With PET-OMAD-S (machine-learned potential), we obtain for B1 strontium oxide (biaxial ε∥ = +2.4%, (110) plane) an energy relative to the unstrained cell of 10.45 meV/atom and a mean in-plane stress, positive in tension of 4.072 GPa.

With r2SCAN+D3(BJ), we obtain for Te4As3PI4 in P3m1 (+0.8% strain applied along the [1-100] axis) an energy relative to the unstrained cell of 0.358 meV/atom and a uniaxial stress, positive in tension of 0.457 GPa.

Calculations on LaPdGe2Si in I4mm (+2% biaxial strain in the (100) plane) with hybrid DFT (HSE06) (remark: doubtful) yield an energy relative to the unstrained cell of 8.088 meV/atom.

Calculations on ordered Mg0.5Zn0.25Cd0.25Se in Cm (biaxial ε∥ = +3%, (010) plane) with DFT (PBEsol) yield an energy relative to the unstrained cell of 12.28 meV/atom and a mean in-plane stress, positive in tension of 2.548 GPa.